First-principles data

With ωB97M-V//ωB97X-D3(BJ), we obtain for gaseous As(NEt2)2 (name: bis(diethylamido)arsenic) (remark: not checked against measurements) an adiabatic electron affinity of 0.89 eV.

With HSE06-D3(BJ)//r²SCAN+rVV10, we obtain for the etch step (*O)3Si(OH) + HF(g) + NH3(g) → (*O)2SiF(OH) + *OH + NH3(g) (HF breaking the Si-O back bond, with NH3 as the proton's relay) on amorphous SiO2 with an OH coverage of 4.1 nm⁻² (site with one Si atom initially bonded to four O atoms (1.59, 1.61, 1.64, 1.65 Å), 1.45 nm² surface cell) (remark: not checked against measurements; a proton is already shared or passed in the adsorbed state; one patch of a glass that a learned potential made; one site of one small amorphous model; the surface is metastable, as it has a lower form) a co-adsorption energy of both molecules before reaction (negative if bound) of -1.76 eV.

Calculations on the reaction Nb-O + HF → Nb-F + H-O of one molecule with one Nb-O bond in amorphous Nb2O5 network (for one representative 2 Å Nb–O bond, attacked Nb coordinated by 6 O, leaving O by 2 Nb, Nb–O–Nb angle 163°) with PBE0-D3(BJ) on r²SCAN+rVV10 geometries (remark: not checked against measurements; a learned potential made the glass; other bonds change too; the search is unsure in glasses with a metal) yield an energy of the molecule beside the bond before it reacts (relative to the free gas and the empty glass) of -0.61 eV.

With PBEsol, we obtain for the band of the Si-O stretch of OH bonded to Si (mixed with the rock of CH3 bonded to Si; 2 modes per cell) at the reacting site after the step O-H* + SiMe3(NMe2) → O-SiMe3* + HNMe2 on 4H-SiC(0001) surface with each topmost Si atom terminated by one OH group (cell area 1.0 nm²) (remark: an idealized termination; the product may have lower forms) a harmonic wavenumber (intensity-weighted mean) of 836 cm-1.

Calculations on a Zn atom (neighbours O at 1.91, 1.96, 1.98 and 2.14 Å; nearest metal Ga at 3.17 Å; 2.46 Å from the defect) at interstitial H (charge +1; as a hydroxyl; nearest metals Ga at 2.4 Å, Zn at 2.5 Å, Zn at 2.6 Å, Ga at 2.8 Å and Ga at 3.1 Å) in amorphous gallium-zinc oxide (2:1 Ga:Zn) with HSE06 on r²SCAN geometries (remark: such values missed their lab check; a learned potential made the glass) yield a quadrupole coupling C_Q of ⁶⁷Zn of -23.4 MHz and a field-gradient asymmetry η of 0.85.

Calculations on the reaction Rh(CH2CHCH2)(CO)2* → Rh(CH2CHCH2)(CO)* + CO* on Si-terminated MnP-type RhSi(011) (axes b < a < c) precovered with 12.6 H per nm² (1.58 nm² cell) with rev-vdW-DF2 (remark: this method missed its lab check on clean surfaces' barriers; the layer rearranges into a higher form than its reference, and a lower one may exist; the surface itself rearranges; no saddle was found on the path) yield an energy of the proposed path's top above the adsorbed reactant of 1.13 eV.

Calculations on Si substituting for Al next to a H interstitial defect (Si_Al–H_i) in aluminum arsenide (AlAs) (charge 0, C3v symmetry, local vibrational mode: the highest of 2, mainly a stretch of Si-H) with PBEsol at r²SCAN's lattice yield a harmonic wavenumber (64-site cell, one k-point) of 1653 cm-1.

With PBEsol ΔSCF on r²SCAN+rVV10 geometries, we obtain for a C atom (bonded to H, 2 C and Ru; one of 5 alike) of intact adsorbed (benzene)(1,3-cyclohexadiene)ruthenium on Ru(0001), with a quarter layer of O in hcp hollows (2×2) (coverage 0.99 per nm²) (remark: its lab check passed, but had no case like this; partly dissociated, with a bond stretched by over 18%; at best metastable, as a reacted form is lower) a core-level C 1s binding energy (from the Fermi level, calibrated to one measured line) of 284.38 eV.